Computed values

At the optB88-vdW//rev-vdW-DF2 level, the conversion of adsorbed CH2CNC and adsorbed oxygen into adsorbed CHCNC and adsorbed OH on Ru(10-15) (remark: not checked against measurements) shows a reaction energy at infinite separation of the adsorbed species of 0.42 eV.

At the optB88-vdW//rev-vdW-DF2 level, the dissociation step *SiHOH → *OH + *SiH on the (321) facet of Mo (remark: not checked against measurements) shows a reaction energy at infinite separation of the adsorbed species of -0.77 eV.